First-principles data

Crystal	Symmetry	Method	Result
SrHg4F12	Im-3	r2SCAN	formation energy per atom -1.86 eV per atom
Ba2Pt3RhO12	R-3m	r2SCAN	density of states at the Fermi level 0.26 per eV per atom